First-principles data

## second transition state in the aqueous cleavage of the Si-O bond of Si(NH2)3-OSiH3 (a cluster model of silicon oxynitride) by HF with H3PO4, 3 further explicit waters, etchant at 1 mol/L, its parts already together, associative path; at this point: H transfer
B3LYP-D4/C-PCM results
Si-O distance (bond to the leaving group): 1.652 Å
magnitude of the imaginary frequency: 264 cm-1

## second transition state in the aqueous cleavage of the Si-O bond of Si(NH2)2(OH)-OSiH3 (a cluster model of silicon oxynitride) by HF with HCl, 3 further explicit waters, etchant at 1 mol/L, its parts already together, associative path; at this point: H transfer
B3LYP-D4/C-PCM results
Si-O distance (bond to the leaving group): 1.654 Å
magnitude of the imaginary frequency: 423 cm-1

## intermediate in the aqueous cleavage of the Si-O bond of Si(OH)3-OSi(NH2)3 (a cluster model of silicon oxynitride) by F⁻, 3 further explicit waters, etchant at 1 mol/L, associative path; at this point: adduct
B3LYP-D4/C-PCM results
Si-O distance (bond to the leaving group): 1.712 Å
Si-F distance (new bond): 1.768 Å
angle between the new bond and the bond to the leaving group: 177 degrees

## intermediate of the gas-phase silylation Ir(hfac)(CO)2 + Si2H6 → Ir(SiH3)(CO)2 + SiH3OC(CF3)(CHC(CF3)(O)), singlet, whose only reacting bonds are the old Ir-O and the new Ir-Si; hfac: hexafluoroacetylacetonate
ωB97X-D3(BJ) results
Si-O distance (bond that the reaction forms): 3.06 Å
Si-O Mayer bond order (bond that the reaction forms): 0.00

## third transition state in the aqueous cleavage of the Si-O bond of SiF3-OGa(OH)2(H2O) (a cluster model of a silicate of Ga) by water, 3 further explicit waters, in pure water, associative path; at this point: Si-O breaks
B3LYP-D4/C-PCM results
Si-O distance (bond to the leaving group): 2.539 Å
magnitude of the imaginary frequency: 61 cm-1

## the first transition state in the aqueous cleavage of the Si-O bond of SiH2(SiH3)-OH (a cluster model of silicon) by water, 3 further explicit waters, in pure water, associative path; at this point: Si-O forms and 2 H transfers
B3LYP-D4/C-PCM results
Si-O distance (bond to the leaving group): 1.737 Å
magnitude of the imaginary frequency: 698 cm-1
Si-O distance (forming bond): 1.852 Å
angle between the forming bond and the bond to the leaving group: 88 degrees

## the intermediate in the aqueous cleavage of the Si-O bond of Si(OH)3-OH by water, 2 further explicit waters, in pure water, associative path; at this point: adduct
B3LYP-D4/C-PCM results
Si-O distance (bond to the leaving group): 1.736 Å

## first transition state in the aqueous cleavage of the Si-O bond of Si(OH)3-OSn(OH)3 (a cluster model of a silicate of Sn) by water, 3 further explicit waters, in pure water, associative path; at this point: Si-O forms
B3LYP-D4/C-PCM results
Si-O distance (bond to the leaving group): 1.748 Å
magnitude of the imaginary frequency: 110 cm-1
Si-O distance (forming bond): 2.228 Å
angle between the forming bond and the bond to the leaving group: 177 degrees